DFT-PBEsol run on Na2LiPd3 (R-3m) finished: electrical resistivity at 300 K = 5.8 μΩ-cm
DFT-r2SCAN run on Th2BeAlSi2 (Imm2, #44) finished: electrical resistivity at 300 K = 20.0 μΩ-cm
DFT-PBEsol run on L21 YCu2In finished: electrical resistivity at 300 K = 16.4 μΩ-cm
DFT-PBEsol run on NaY3Bi2Te2 (R-3m, #166) finished: electrical resistivity at 300 K = 67.7 μΩ-cm